## alpha-quartz germanium oxide
DFT (PBE) results
ρ: 4.032 g cm⁻³
mean NN distance: 1.766 Å
cell length a: 5.088 Å
lattice parameter c: 5.766 Å
mean distance d_avg of the 4 nearest atoms from the Ge site: 1.768 Å
expt.: density = 4.228 g/cm³ (α-quartz type, 298 K), a = 4.987, c = 5.652 Å (α-quartz type, 299 K)